Simulation summary

When the (110) surface of chalcopyrite MgSiN2 (9.8 Å thick) is calculated with PBE0@PBE, the VBM depth below vacuum is 6.64 eV. When the (0001) surface of beta-Si3N4 in P63/m (4.4 Å film) is calculated with DFT-PBEsol, the VBM depth below vacuum is 5.89 eV. When a free-standing 2D crystal of BAs in No. 194 (1 layer thick) is calculated with DFT-r2SCAN, the VBM depth below vacuum is 5.12 eV. We ran DFT-PBE on the (11-20) surface of SiGe3 in P3m1 (6.0 Å film, hydrogen-capped) and found that its VBM depth below vacuum is 5.04 eV. We ran LAK on the (010) surface of demicheleite-(I) (BiSI) (8.3 Å thick) and found that its VBM depth below vacuum is 6.31 eV. In experiments on BiSI (Pnma), the ionisation energy is 6.1 eV (approximate; BiOI contamination observed on sample surface). When the (110) surface of In2Si2O7 in No. 12 (10.3 Å thick) is calculated with PBE+D3(BJ), the VBM depth below vacuum is 7.39 eV. We ran DFT-PBE on the (001) surface of ScGaO3 in No. 12 (5.9 Å thick) and found that its VBM depth below vacuum is 6.58 eV. We ran DFT-PBE on the (11-20) surface of InScNP in R3m (5.6 Å film) and found that its VBM depth below vacuum is 4.84 eV. When the (010) surface of In2AlP3 in No. 44 (18.2 Å thick) is calculated with HSE06@PBE, the VBM depth below vacuum is 5.70 eV. We ran DFT-PBE on the (100) surface of Pb3Cd2Te5 in No. 12 (19.2 Å thick) and found that its VBM depth below vacuum is 4.83 eV. When the (111) surface of antifluorite Li2S in Fm-3m (6.6 Å film) is calculated with DFT-PBEsol, the VBM depth below vacuum is 4.76 eV. When the (0001) surface of Al2O3 in No. 152 (11.0 Å thick) is calculated with DFT (LDA), the VBM depth below vacuum is 7.32 eV.